We ran rVV10 on SnMoS3Se (P3m1, trigonal) (P = 3 GPa) and found that its change in volume is -6.314 %.